Computed values

compound; symmetry; theory; remark; energy of formation [eV/atom]
intermetallic MgPtPdSn; F4̄3m; LDA; -; -0.68
intermetallic WRu₂Ni; I4/mmm; SevenNet-0 (machine-learned potential); -; -0.10
cesium rubidium selenide (CsRbSe); P4₂/mmc; r2SCAN; -; -1.26
intermetallic TiNbWAl; P4mm; PET-MAD-S 1.6 (machine-learned potential); -; -0.22
AlGa₃N₃P; R3m; PBEsol; -; -0.49
LuLaS₂F₂; C2/m; WC; doubtful: it includes the strain energy of another functional's geometry; -3.07
Zr₄GeC₂S; P6̄m2; r2SCAN; -; -1.26
intermetallic BaPtAlSn₂; Imm2; HSE06; -; -0.76
intermetallic La₂CuAg; R3m; PBEsol; -; 0.04
ZnTa₄GeC₂; P6̄m2; r2SCAN; -; -0.49
intermetallic YCoAl₅; P4/mmm; HSE06; -; -0.44
LaScS2; R3m; PBEsol; -; -2.06